Compound & Case & Method & Remark & net areal density of Rh atoms added per cycle at 300 °C [atoms/nm²] & net areal density of Rh atoms added per cycle at 400 °C [atoms/nm²] \\
\hline
three-step thermal ALD of Rh on the Rh(111) surface (Rh(acac)(CO)$_{2}$ → O$_{3}$ → H$_{2}$) & doses: 10 Pa for 2 s then 100 Pa for 10 s then 100 Pa for 10 s, with 5 s purges, acac: acetylacetonate & a mean-field microkinetic model on rev-vdW-DF2 (worse than guessing on published processes) & this model missed its lab check; the model has no sink for the precursor's carbon, so any that stays limits growth; unlimited, CVD-like growth from an endless supply of gas, with solid C favoured & 5.9 & 51 \\